Computed values

Crystal, Space group, Case, Theory, Remark, Result
hafnon (hafnium silicate), -, "N substitutional on O paired with antisite Si on the Hf sublattice (N(O)–Si(Hf)), charge 0, spin 1/2, about Cs symmetry, nucleus: Si with 3 O at 1.63 to 1.64 Å and 1 N at 1.78 Å, 1.78 Å from the atom with the most spin", DFT-HSE06, -, net spin within the atom's Voronoi cell 0.013 electrons; PAW-sphere s spin population of the atom -0.004 electrons; spin-up minus spin-down p occupation in the atom's PAW sphere -0.005 electrons; d contribution to the site's PAW-sphere spin magnetisation 0.008 electrons
beta-silicon nitride, -, "Os substitutional on Si (Os(Si)), charge +1, spin 1/2, about Cs symmetry, nucleus: Si with 4 N at 1.71 to 1.73 Å, 3.02 Å from the atom with the most spin, mean of 2 alike", DD-PBE0 on HSE06 geometries, -, net spin within the atom's Voronoi cell 0.005 electrons
monoclinic hafnium oxide, P2₁/c, "In substitutional on Hf paired with interstitial Cu (In(Hf)–Cuᵢ), charge -1, spin 1/2, about C1 symmetry, nucleus: Hf with 7 O at 2.08 to 2.30 Å and 1 Cu at 2.58 Å, 2.58 Å from the atom with the most spin", DFT-HSE06, this charge is never the stable one, net spin within the atom's Voronoi cell 0.168 electrons; PAW-sphere s spin population of the atom 0.002 electrons; spin-up minus spin-down p occupation in the atom's PAW sphere 0.005 electrons; d contribution to the site's PAW-sphere spin magnetisation 0.149 electrons
hexagonal lanthanum oxide, -, "Sn substitutional on La (Sn(La)), charge 0, spin 1/2, about C3v symmetry, nucleus: La with 7 O at 2.35 to 2.78 Å, 6.43 Å from the atom with the most spin", DFT-HSE06, this charge is never the stable one, net spin within the atom's Voronoi cell 0.001 electrons
4H-SiC, P63mc, "F on C's site next to vanadium (V, which isn't a vacancy) on Si's site, 4H polytype, charge +3, spin 1/2, on the quasi-cubic site of C and the quasi-cubic site of Si, about C1 symmetry, nucleus: Si with 4 C at 1.85 to 1.94 Å and 1 V at 2.62 Å, 2.62 Å from the atom with the most spin", DD-PBE0 on HSE06 geometries, -, net spin within the atom's Voronoi cell 0.018 electrons
cubic yttrium oxide, -, "O self-interstitial paired with the O self-interstitial (Oᵢ–Oᵢ), charge +1, spin 1/2, about C1 symmetry, nucleus: Y with 6 O at 2.16 to 2.32 Å, 2.3 Å from the atom with the most spin", DD-PBE0 on HSE06 geometries, -, net spin within the atom's Voronoi cell -0.004 electrons
carbon (C), Fd3̄m, "Cr on a lattice site (Cr(C)), charge 0, spin 1, about Td symmetry, nucleus: C with 4 C at 1.54 to 1.56 Å, 2.96 Å from the atom with the most spin, mean of 12 alike", r²SCAN on HSE06 geometries, -, net spin within the atom's Voronoi cell -0.001 electrons
alpha-germanium, -, "P–vacancy pair (P(Ge)–V(Ge)), at the measured lattice, charge 0, spin 1/2, about Cs symmetry, nucleus: Ge with 4 Ge at 2.44 to 2.48 Å, 2.48 Å from the atom with the most spin, mean of 2 alike", r²SCAN on HSE06 geometries, probably depends on the cell's size; sensitive to the k-mesh, net spin within the atom's Voronoi cell 0.041 electrons
diamond cubic Si, Fd-3m, "Ga on Si's site next to Pt on Si's site, charge 0, spin 1/2, about Cs symmetry, nucleus: Si with 1 Pt at 2.33 Å and 3 Si at 2.35 to 2.39 Å, 2.33 Å from the atom with the most spin, mean of 2 alike", PBEsol on HSE06 geometries, -, net spin within the atom's Voronoi cell 0.057 electrons
monoclinic zirconia, P2₁/c, "Nb substitutional on Zr paired with interstitial F (Nb(Zr)–Fᵢ), charge -1, spin 1/2, about C1 symmetry, nucleus: Nb with 7 O at 1.97 to 2.39 Å, part of the defect and with the most spin", DFT-HSE06, -, net spin within the atom's Voronoi cell 0.771 electrons; PAW-sphere s spin population of the atom 0.007 electrons; spin-up minus spin-down p occupation in the atom's PAW sphere 0.008 electrons; d contribution to the site's PAW-sphere spin magnetisation 0.742 electrons
zincite (zinc oxide), -, "Ag substitutional on Zn paired with a S substitutional on O (Ag(Zn)–S(O)), charge 0, spin 1/2, about C3v symmetry, nucleus: Ag with 3 O at 2.19 to 2.21 Å and 1 S at 2.32 Å, part of the defect and with the most spin", DD-PBE0 on HSE06 geometries, -, net spin within the atom's Voronoi cell 0.350 electrons
alpha-gallium nitride, -, "Ge substitutional on Ga paired with a Mn substitutional on Ga (Ge(Ga)–Mn(Ga)), charge 0, spin 5/2, about C1 symmetry, nucleus: Mn with 4 N at 2.06 to 2.11 Å, part of the defect and with the most spin", PBEsol on HSE06 geometries, -, net spin within the atom's Voronoi cell 4.349 electrons